First-principles data

crystal & case & theory & remark & transition level above valence band of In0.5Ga0.5As (+1/0) [eV] \\
\hline
As_2O≡Ga• centre near the interface of Al$_{2}$O$_{3}$ on cation-terminated In$_{0.5}$Ga$_{0.5}$As(001) & 0.3 Å into In$_{0.5}$Ga$_{0.5}$As from its cation-terminated (001) underside, which forms interface 2 with Al$_{2}$O$_{3}$ & TASK & one site in one model; one charge is only metastable; the same calculation in HSE06 failed its lab check on Si and SiC & 1.05 \\